Simulation summary

Mo1 Nb1 Se2 Te2 (P3m1, trigonal) | PBE+D3(BJ) | density of states N(E) averaged over approximately EF ± 0.2 eV 0.576 states/eV per atom